First-principles data

When P substituting for Cu at the (211) twin boundary in θ-CuAl2 (one solute atom per 0.74 nm²) is calculated with PBEsol (remark: not checked against measurements), the E$_{seg}$ at the most stable segregation site, relative to a substitutional site in bulk CuAl$_{2}$ (negative if bound) is -0.20 eV.